DFT results

crystal	space group	case	method	remark	mh* (harmonic average over directions) [mₑ]
Cd₇ZnS₈	P3m1, no. 156	-	LDA	-	0.298
Sr₂TiSnO₆	P4/mmm, no. 123	sheared by +6.75% between the [110] and [001] axes	GGA-PBE	doubtful	1.157